Simulation summary

r²SCAN run on SrNbO₃ (R3̄c, no. 167) finished: unit cell dimension a = 5.710 Å, unit-cell parameter c = 13.92 Å, ρ_calc = 5.793 g cm⁻³, mean distance to the closest neighbouring atom = 2.152 Å, minimum nearest-neighbour distance = 2.025 Å
r²SCAN run on Sr2MnRh4Sb3 (P-4m2), Bi substituting for Sb (4-fold site), 16.7% Bi (remark: not the ground state) finished: unit cell dimension a = 4.407 Å, unit-cell parameter c = 11.07 Å, avg. dopant–NN distance (4 neighbors) = 2.707 Å, lattice volume change on a per-atom basis = 1.139 %
r²SCAN run on Ti₅Ge₃ (P6₃/mcm, no. 193), Li substituting for Ge (Li_Ge), Li doping level: 8.33% finished: unit cell dimension a = 7.542 Å, unit-cell parameter c = 5.206 Å, avg. dopant–NN distance (11 neighbors) = 2.756 Å, lattice volume change on a per-atom basis = 0.051 %
HSE06 run on ordered Mg₀.₅Cd₀.₅Se₀.₅Te₀.₅ (R3m, no. 160) finished: unit cell dimension a = 4.434 Å, unit-cell parameter c = 21.77 Å
r²SCAN run on LaPt₄Ni (P3̄1m, no. 162), Ga substituting for Pt (Ga_Pt) (6-fold site), 1 out of 24 finished: unit cell dimension a = 5.405 Å, unit-cell parameter c = 8.417 Å, avg. dopant–NN distance (6 neighbors) = 2.684 Å, lattice volume change on a per-atom basis = 0.088 %
r²SCAN run on Ca₃RuO₆ (R3̄, no. 148), S substituting for O (S_O) (site 2 of 2), 1 out of 24 finished: unit cell dimension a = 9.406 Å, unit-cell parameter c = 10.97 Å, average distance from the dopant site to its nearest neighbor = 2.349 Å, lattice volume change on a per-atom basis = 2.896 %
r²SCAN run on Ba2Ir3O8 (C2/m) finished: unit cell dimension a = 11.93 Å, b-axis lattice constant = 6.448 Å, unit-cell parameter c = 5.445 Å
r²SCAN run on ordered Sn₀.₁Ge₀.₂Si₀.₇ (Imm2, no. 44) finished: unit cell dimension a = 3.949 Å, b-axis lattice constant = 3.956 Å, unit-cell parameter c = 28.03 Å
HSE06 run on baddeleyite titania, Sn substituting for Ti (Sn_Ti), 1 out of 8 finished: unit cell dimension a = 4.849 Å, b-axis lattice constant = 4.856 Å, unit-cell parameter c = 5.121 Å, avg. dopant–NN distance (7 neighbors) = 2.097 Å, lattice volume change on a per-atom basis = 3.378 %
r²SCAN run on ZrCu2Sn (P63/mmc) finished: unit cell dimension a = 4.294 Å, unit-cell parameter c = 8.438 Å
r²SCAN run on MoAlB₄ (Immm, no. 71) finished: unit cell dimension a = 2.972 Å, b-axis lattice constant = 5.141 Å, unit-cell parameter c = 6.718 Å
r²SCAN run on MnIr₂Al₃ (P4/mmm, no. 123), Pb substituting for Al (Pb_Al) (8-fold site), 1 out of 12 finished: unit cell dimension a = 2.921 Å, unit-cell parameter c = 9.900 Å, avg. dopant–NN distance (8 neighbors) = 2.718 Å, lattice volume change on a per-atom basis = 4.037 %